Compound, System, Method, Remark, Effective charge of a metal atom over its polar displacement [e]
"SnS-type Sn2SSe monolayer, SnS side up and SnSe side down", after relaxation of an initially polar structure, r2SCAN+rVV10, not checked against measurements, 4.5
single-layer SnS-type PbGeSe2 with upper Ge/Se and lower Pb/Se atoms, after relaxation of an initially polar structure, r²SCAN, not checked against measurements, 4.5